Computed values

## monoclinic Al4As5In2P in Cm, at the lattice parameters of Ga2Al4PAs5
DFT-PBEsol results
directionally averaged hole effective mass (harmonic mean): 0.268 m₀

## rhombohedral AlBaInO4 in R3m
DFT-PBEsol results
directionally averaged hole effective mass (harmonic mean): 3.247 m₀

## rhombohedral KLiNbSe6Ta in R3
DFT (LDA) results
directionally averaged hole effective mass (harmonic mean): 0.702 m₀

## PbSnSSe in Amm2, -3% uniaxial strain along [100], other dimensions held
rev-vdW-DF2 results
directionally averaged hole effective mass (harmonic mean): 0.126 m₀
energy difference ΔE with respect to the unstrained lattice: 6.316 meV atom⁻¹
uniaxial stress (+ tensile, − compressive): -2.546 GPa

## hexagonal GaInS2 in P6_3mc
rVV10 results
directionally averaged hole effective mass (harmonic mean): 0.217 m₀
shear modulus (VRH average): 17.26 GPa
Young's modulus (Voigt–Reuss–Hill average): 44.01 GPa
second-order elastic constant C11: 83.03 GPa
second-order elastic constant C12: 25.86 GPa

## SrCaTiSnO6 in Pmmm
PW91 results
remark: doubtful
directionally averaged hole effective mass (harmonic mean): 1.148 m₀

## LaYAl2O6 in Imm2
DFT (LDA) results
remark: doubtful
directionally averaged hole effective mass (harmonic mean): 1.003 m₀

## fluorite cadmium fluoride in Fm-3m, at the lattice parameters of CaF2
DFT-PBE results
directionally averaged hole effective mass (harmonic mean): 2.746 m₀